First-principles data

With DFT-PBEsol, we obtain for GaIn$_{2}$La$_{3}$ [P$\bar{3}$m1] (-0.8% equibiaxial strain in (11$\bar{2}$0)) a density of states within about 0.2 eV of the Fermi level of 0.611 states/eV per atom, an energy relative to the unstrained cell of 1.366 meV/atom and a mean in-plane stress, positive in tension of -0.936 GPa.
Calculations on CGe$_{7}$ [Pmm2] (+3% (010) biaxial strain, out-of-plane dimension fixed) with hybrid DFT (HSE06) yield a density of states within about 0.2 eV of the Fermi level of 0.022 states/eV per atom.
Calculations on Cu$_{3}$Se$_{2}$ [R32] (P = 8 GPa) with OFR2 yield a density of states within about 0.2 eV of the Fermi level of 0.815 states/eV per atom.
Calculations on Al$_{5}$CuRu$_{4}$ [P4/mmm] with TASK yield a density of states within about 0.2 eV of the Fermi level of 0.547 states/eV per atom.